Simulation summary

[r2SCAN] ZnBa2As2(130) slab [Ibam, No. 72]: surface energy = 0.5 J/m²
[r2SCAN] Ga9Co2La(20-21) slab [P6/mmm, No. 191], ISPIN = 1: surface energy = 0.9 J/m²
[r2SCAN] PdS (palladium sulfide) [P42/mmc, No. 131], (102) face: surface energy = 0.9 J/m²
[r2SCAN] Ta5Ge3B [P63/mcm], (0001) surface: surface energy = 2.2 J/m²
[r2SCAN] Ni2LiSi(111) slab [Fm-3m, No. 225], ISPIN = 1: surface energy = 1.5 J/m²
[r²SCAN+rVV10] In4AsSe3 [I4/mmm], (001) surface: surface energy = 0.5 J/m²
[r2SCAN] Ba5Co5O14 [P-3m1], (0001) surface: surface energy = 0.8 J/m²
[r2SCAN] D023 hafnium trialuminide(001) slab: surface energy = 1.8 J/m²
[r²SCAN+rVV10] ZnLiKS2(116) slab [I-4m2, No. 119]: surface energy = 0.6 J/m²
[r²SCAN+rVV10] γ-In2Se3 [P61], (10-10) surface: surface energy = 0.5 J/m²
[r2SCAN] Y2BaTe4(201) slab [Pnma, No. 62] (remark: may be polar): surface energy = 0.6 J/m²
[r2SCAN] GdCaO2(10-14) slab [R-3m, No. 166]: surface energy = 0.8 J/m²
[r2SCAN] cubic gallium nitride(110) slab: surface energy = 2.0 J/m²
[r2SCAN] GaIn2As3(100) slab [I-4m2, No. 119]: surface energy = 0.6 J/m²
[r2SCAN] MgZrN2 [I41/amd], (001) surface: surface energy = 1.3 J/m²
[r²SCAN+rVV10] W2ScCsO8(10-12) slab [P-3m1, No. 164]: surface energy = 0.4 J/m²
[r2SCAN] Nb2Hf2C3(0001) slab [R-3m, No. 166]: surface energy = 2.6 J/m²
[r2SCAN] Hg2Ge2AsP3 [C2], (10-1) surface: surface energy = 0.6 J/m²
[r2SCAN] ZnSnB2O6(10-14) slab [R-3, No. 148]: surface energy = 1.0 J/m²
[PBEsol] AlTi2C MAX phase(20-21) slab [P63/mmc, No. 194]: surface energy = 2.3 J/m²
[r2SCAN] Ga3Ni4Sc2(041) slab [Cmce, No. 64], ISPIN = 1: surface energy = 1.6 J/m²
[r²SCAN+rVV10] ScPt2In2 [Pmmn], (113) surface: surface energy = 1.4 J/m²
[r2SCAN] Sr2CN2F2(01-11) slab [P-3m1, No. 164]: surface energy = 0.4 J/m²
[r²SCAN+rVV10] Cs3SbS3(211) slab [P213, No. 198]: surface energy = 0.3 J/m²
[r2SCAN] Zr5CuSb3 [P63/mcm], (0001) surface: surface energy = 1.5 J/m²
[r2SCAN] Sn3MgLa2Sr2O12(100) slab [P1, No. 1] (remark: may be polar): surface energy = 1.4 J/m²
[r2SCAN] double perovskite NbLa2LiO6(011) slab (remark: perhaps lowered by a distortion): surface energy = 1.1 J/m²
[r²SCAN+rVV10] zinc-blende gallium arsenide(100) slab [F-43m, No. 216]: surface energy = 1.1 J/m² [observed: GaAs (F-43m): surface energy = 0.73 J/m² (single crystal, (110) face, indentation bend fracture)]
[r2SCAN] Mg2Si2Sb3P [C2], (40-1) surface (remark: may be polar): surface energy = 0.7 J/m²
[r²SCAN+rVV10] ferroelectric orthorhombic zirconia(210) slab: surface energy = 1.7 J/m² [observed: ZrO2 (amorphous): mean surface energy = 0.7 J/m² (surface enthalpy, derived from calorimetric data)]
[r2SCAN] CaNa2P4O12(111) slab [P4/nbm, No. 125] (remark: may be polar): surface energy = 0.8 J/m²
[r²SCAN+rVV10] Al6Sr4O12Se(211) slab [I-43m, No. 217]: surface energy = 1.4 J/m²